First-principles data

TiZrHfSiO8 (P2) ((100) biaxial strain, ε = +1%) was studied in LDA, where its CBM effective mass equals 0.95 mₑ.
Within r2SCAN, body-centered tetragonal indium is found to have a density of states within about 0.2 eV of the Fermi energy of 0.447 states/eV per atom, a mean carrier speed at the Fermi energy of 15.59 10⁵ m/s, an elastic constant C11 of 36.18 GPa, an elastic constant C12 of 40.89 GPa, an elastic constant C13 of 45.83 GPa and an elastic constant C33 of 39.90 GPa. When it is measured, the C11 is 44.5 GPa (single crystal, 293 K), the C12 is 40.06 GPa (tetragonal, single crystal, 300 K, adiabatic), the C13 is 40.5 GPa (single crystal, 293 K) and the C33 is 44.4 GPa (single crystal, 293 K).